First-principles data

InGa2P3 (space group #156); PET-OMAD-S (machine-learned potential); E_f: -0.3 eV per atom